Simulation summary

1. YCo2Ag (#123): MACE-MPA-0 (machine-learned potential) bulk modulus K 106 GPa
2. Cu2CdSiSeTe3 (#8): DFT-PBEsol bulk modulus K 59 GPa
3. WTiRu2C4 (#25): DFT-PBEsol bulk modulus K 347 GPa
4. SrHfPd2 (P4/mmm): HISS bulk modulus K 79 GPa
5. MgTiIrIn (#216): DFT-PBEsol bulk modulus K 148 GPa
6. V2CuGa (#123): PET-OMat-S (machine-learned potential) bulk modulus K 139 GPa
7. Ti2GeN (#166): DFT-HSE06 bulk modulus K 179 GPa
8. HfPtNiSi2 (#119): DFT-PBEsol bulk modulus K 193 GPa
9. Ga3AlP3Sb (#160): GFN1-xTB (tight binding) bulk modulus K 68 GPa
10. alpha-OsP4 (#14): DFT-PBEsol bulk modulus K 181 GPa
11. Hf3ZrIn2 (P-3m1): DFT-PBEsol bulk modulus K 114 GPa
12. Zr3Ti3Mn2CoPd3 (#35): SevenNet-l3i5 (machine-learned potential) bulk modulus K 137 GPa
13. Sr2Ag3In (#8): PET-OMat-S (machine-learned potential) bulk modulus K 37 GPa
14. CuPbSeTe (Amm2): r²SCAN+rVV10 bulk modulus K 52 GPa
15. NaCu2VSe4 (#111): PET-MAD-S 1.6 (machine-learned potential) bulk modulus K 24 GPa
16. VNb2TaC4 (Pmmm): PET-MAD-S 1.6 (machine-learned potential) bulk modulus K 240 GPa